Within r²SCAN, Ni3IrGe4 (space group Pm) is found to have an absorption of a small sphere in water (400 to 700 nm) of 13 μm²/μm³ and an absorption of a small sphere in water (700 to 1350 nm) of 4.4 μm²/μm³.
Within r²SCAN+U, Na<sub>2</sub>VO(P<sub>2</sub>O<sub>7</sub>) (space group No. 14) is found to have a mean Bader charge (Na) of 0.90 e, a mean Bader charge (V) of 2.22 e, a mean Bader charge (P) of 3.88 e and a mean Bader charge (O) of -1.47 e.
Within r²SCAN shifted to the HSE06 gap, La<sub>2</sub>ReO<sub>5</sub> (space group No. 87) is found to have a theoretical onset above band gap of 0.07 eV, an onset of direct absorption at 10 per μm of 3.90 eV, a direct absorption at 589 nm of 0.00 per μm and an efficiency of an ideal solar cell 0.5 μm thick by direct absorption of 13.6 %.
Within r²SCAN, YFe<sub>2</sub>Ga<sub>2</sub>B (space group No. 123) is found to have a states at the Fermi level of 0.39 per eV per atom.
Sr<sub>3</sub>NiScO<sub>6</sub> (space group No. 15) was studied in r²SCAN+U, where its mean spins with what they induce (Ni) equals 1 μB.
Within r²SCAN+rVV10, Sr<sub>2</sub>PbS<sub>3</sub> (space group No. 71) is found to have a volume of 26.9 Å³ per atom.
Na<sub>2</sub>Ag<sub>3</sub>F<sub>8</sub> (space group No. 2) was studied in r²SCAN, where its net magnetic moment equals 0.00 μB per atom.
Within r²SCAN+U+rVV10, PdCrBr<sub>6</sub> (space group No. 12) is found to have a distance to the next valence band of its spin of 0.00 eV.
Within r²SCAN, CoNiPt<sub>2</sub> (space group No. 123) is found to have a permittivity at 633 nm (ε1) of -5.9 and a permittivity at 633 nm (ε2) of 29.
YbAgSb (space group No. 62) was studied in r²SCAN, where its absorption of a small sphere in water (400 to 700 nm) equals 8.1 μm²/μm³ and its absorption of a small sphere in water (700 to 1350 nm) equals 3.9 μm²/μm³.
Within r²SCAN, D024 HfPt<sub>3</sub> is found to have an interband ε2 (0.5 eV) of 12, an interband ε2 (0.75 eV) of 18, an interband ε2 (1 eV) of 22, an interband ε2 (1.25 eV) of 24, an interband ε2 (1.5 eV) of 29 and an interband ε2 (2 eV) of 30.
Within r²SCAN, Eu<sub>6</sub>AsO<sub>12</sub> (space group No. 148) is found to have a magnetisation of 1.56 T and a spin polarisation at Fermi level of 100 %.